Simulation summary

G₀W₀@r2SCAN (with r2SCAN's spin-orbit coupling added) gives tetragonal BeGa₂Se₄ (space group I-42m, #121) a calculated min. direct gap (G0W0, incl. SOC) of 2.68 eV and a calculated G0W0+SOC direct–fundamental gap difference of 0.00 eV.

G₀W₀@r2SCAN (with r2SCAN's spin-orbit coupling added) gives orthorhombic Rb₂Te₂ (space group Immm, #71) a calculated min. direct gap (G0W0, incl. SOC) of 2.89 eV and a calculated G0W0+SOC direct–fundamental gap difference of 0.46 eV.